{"formula": "Al2Ga2N3P", "sg": "Pm, no. 6", "xc": "LDA", "remark": "doubtful: it includes the strain energy of another functional's geometry", "formation energy [eV atom⁻¹]": -1.0}
{"formula": "Ge4PbSi3", "sg": "P3m1, no. 156", "xc": "SevenNet-0 (machine-learned potential)", "atomic volume [Å³/atom]": 25}